crystal & system & functional & remark & result \\
\hline
ordinary Si-Si bond with 2 additional hydrogen atoms close to the interface between SiO2 and Si0.75Ge0.25(001) coherently strained to Si & at a depth of 1.6 Å in the Si0.75Ge0.25 from interface 1 & HISS & one site in one model; includes a wider rearrangement of the stack; its depth differs with its charge; not checked against measurements & passivation energy referenced to molecular H2 (negative = exothermic, EF at mid-gap of Si0.75Ge0.25) 0.08 eV \\
(V_O + H) complex near the interface of a HfO2/SiO2 stack on a Si(001) substrate & located 0.1 Å into the amorphous SiO2 film from interface 1, the upper (001) silicon surface & HISS & one site in one model; not checked against measurements & ΔE_rxn for passivation (ref. molecular H2, EF at Si midgap, neg. = exothermic) 0.60 eV \\
V_O with added H near the a-La2O3/a-SiO2 interface & 1.6 angstroms inside the SiO2 (amorphous) from interface 1 & r²SCAN & one site in one model; the defect moves or rebonds away from this site; the passivant doesn't stay bonded at the defect; an unsure charge correction; its depth differs with its charge; not checked against measurements & E_reaction (passivation, H2 reservoir) at EF = E_midgap of amorphous La2O3, negative for exothermic -1.02 eV \\
an O dangling bond (backed by three Hf) with added H near the interface of amorphous HfO2 on monolayer WS2 & 1.5 Å into the amorphous HfO2 from interface 2 & HSE06+D3(BJ) & one site in one model; a lower structure may be missing; not checked against measurements & passivation reaction energy (negative if exothermic) exchanging atoms with H2 molecules at a Fermi level at mid-gap of monolayer WS2 -1.63 eV \\
N_O with added H near the a-HfO2/a-In2O3 interface & 0.6 angstroms inside the In2O3 (amorphous) from interface 1 & r²SCAN & one site in one model; includes a wider rearrangement of the stack; a lower state of another sort isn't counted; the passivant doesn't stay bonded at the defect; an unsure charge correction; its depth differs with its charge; not checked against measurements & E_reaction (passivation, H2 reservoir) at EF = E_midgap of amorphous In2O3, negative for exothermic -1.81 eV \\
an O vacancy with added H near the interface of Al2O3 on Ga-terminated GaAs(001) & 0.1 Å into the amorphous Al2O3 from interface 1, the upper cation-terminated (001) face of GaAs against Al2O3 & r²SCAN & one site in one model; includes a wider rearrangement of the stack; a lower structure may be missing; its depth differs with its charge; not checked against measurements & passivation energy referenced to molecular H2 (negative = exothermic, EF at mid-gap of GaAs) 0.27 eV \\
near-interfacial V_O defect containing 2 added H atoms, m-HfO2(001) on a-SiO2 & 6.2 angstroms inside the SiO2 (amorphous) from interface 1 & r²SCAN & one site in one model; not checked against measurements & passivation reaction energy (negative if exothermic) exchanging atoms with H2 molecules (Fermi level at mid-gap of monoclinic HfO2) -0.50 eV \\
V_Si-4H complex near the Si3N4/Si(001) interface & 3.8 angstroms inside the silicon from interface 1 & HISS & one site in one model; the defect moves or rebonds away from this site; includes a wider rearrangement of the stack; the carrier is trapped on other atoms nearby; not checked against measurements & ΔE_rxn for passivation (ref. molecular H2, EF at Si midgap, neg. = exothermic) -3.23 eV \\
C on Ga's site with added H near the interface of Al2O3 on GaN(0001) & distance from interface 1 5.9 Å, within GaN, (0001) Ga-face in contact with Al2O3 & HSE & one site in one model; the passivant doesn't stay bonded at the defect; not checked against measurements & passivation energy referenced to molecular H2 (negative = exothermic, EF at mid-gap of GaN) -0.77 eV \\
C dangling bond (backed by three C) with added H near the interface of SiO2 on diamond(111) & 0.9 Å into the diamond from interface 2 & HISS & one site in one model; a lower structure may be missing; not checked against measurements & passivation reaction energy (negative if exothermic) exchanging atoms with H2 molecules (Fermi level at mid-gap of diamond) -2.27 eV \\
Si on Ga's site with added H near the interface of amorphous Al2O3 on β-Ga2O3(-201) & 2.3 Å from interface 1 on the β-Ga2O3 side & r²SCAN & one site in one model; its depth differs with its charge; not checked against measurements & passivation reaction energy (negative if exothermic) exchanging atoms with H2 molecules (Fermi level at mid-gap of β-Ga2O3) -0.62 eV \\
nitrogen dangling bond with two Si neighbours and one Ga neighbour plus an added H atom, near the interface of Si3N4 grown on the polar faces of GaN & 1.4 Å into amorphous Si3N4 from interface 1 (Ga face, (0001), of GaN) & HSE & one site in one model; a lower structure may be missing; not checked against measurements & passivation energy referenced to molecular H2 (negative = exothermic, EF at mid-gap of GaN) -1.54 eV \\